First-principles data

compound; symmetry; case; functional; ionization energy [eV]
(0001)-oriented A-type Y2O3 surface; -; film thickness 5.9 Å; HSE06@PBE; 7.60
(100)-oriented Sb2POCl surface; #129; film thickness 3.9 Å; DFT (PBE); 4.91
(110)-oriented 3C-SiC surface; -; 4.6 Å thick hydrogen-passivated film; HSE06@PBE; 5.88
In2Al2S5O; C2; (100) surface, 13.6 Å film; DFT (r2SCAN); 5.90
(0001)-oriented β-Si3N4 surface; #176; film thickness 7.3 Å; DFT (PBEsol); 5.83
(110)-oriented GaAlAs2 surface; #31; film thickness 7.2 Å; DFT-LDA; 4.55
(11-20)-oriented ScCuS2 surface; #156; film thickness 9.3 Å; DFT (PBEsol); 4.91
(110)-oriented c-Si surface; -; 17.4 Å thick hydrogen-passivated film; DFT (PBEsol); 4.60